Calculated properties

With r2SCAN-D4//ωB97X-D3(BJ), we obtain for dissociative attachment of an electron to an isolated Al(NH2) molecule yielding NH2⁻ and atomic Al (remark: not checked against measurements) a 0 K thermochemical limit for the reaction of 3.64 eV.
Calculations on gaseous OsO3F (name: fluorotrioxoosmium) with ωB97X-D3(BJ) yield a highest Hirshfeld spin population among the oxygen atoms of 0.45 and a Hirshfeld ρs(F) of 0.05.
Calculations on gaseous GaH3(NH3)⁺ (doublet, in loosely held pieces, cation of: amminetrihydridogallium) with ωB97X-D3(BJ) yield a Hirshfeld atomic charge of Ga of 0.40 e and a Hirshfeld ρs(Ga) of 0.76.
With rev-vdW-DF2, we obtain for C2H2 on Al/Ni-terminated NiAl(110) with 3.2 preadsorbed I atoms/nm² (lateral cell area: 0.94 nm²) a shortest C–Al bond length between adsorbate and surface of 2.03 Å, a shortest C–Ni bond length between adsorbate and surface of 2.09 Å, an adsorbate C–H bond length of 1.10 Å and a r(C–C) within the adsorbate of 1.41 Å.